Calculations on a Pb_Ca center (13-fold site) in Ca4In2O in No. 141 (1/16 substitution) with PBEsol yield a D(E) averaged from about 0.4 eV below to about 0.4 eV above EF of 0.374 states/eV per atom. With HSE06, we obtain for a neutral C-on-N antisite in CrTiCN in P-1 (32-atom cell) (remark: doubtful: the result may owe much to the strain of another method's geometry) a D(E) averaged from about 0.4 eV below to about 0.4 eV above EF of 0.119 states/eV per atom, a near-EF spin polarization of -6.77 % and a net μ_spin per cell of 0.529 μ_B. Calculations on a v_W^0 center (site 1 of 3) in NbW3S3Se5 in No. 8 (periodic cell with 24 atoms) with rMS-RPBEl (remark: doubtful: the cell, or its vacuum, may be too small for this result) yield a D(E) averaged from about 0.4 eV below to about 0.4 eV above EF of 0.400 states/eV per atom. Calculations on Ni2CuSb in Fm-3m with r2SCAN+rVV10 yield a D(E) averaged from about 0.4 eV below to about 0.4 eV above EF of 0.476 states/eV per atom.